First-principles data

Within G0W0@ωB97X-D3(BJ)//ωB97X-D3(BJ), gaseous AlMe(OAc) (name: (acetato)(methyl)aluminium) (remark: not checked against measurements) is found to have an ionization energy of occupied level 7, counted from the highest, degenerate levels grouped of 13.8 eV, an ionization energy of occupied level 8, counted from the highest, degenerate levels grouped of 14.6 eV, an ionization energy of occupied level 9, counted from the highest, degenerate levels grouped of 15.1 eV, an ionization energy of occupied level 10, counted from the highest, degenerate levels grouped of 16.8 eV, an ionization energy of occupied level 11, counted from the highest, degenerate levels grouped of 17.2 eV and an ionization energy of occupied level 12, counted from the highest, degenerate levels grouped of 19.2 eV.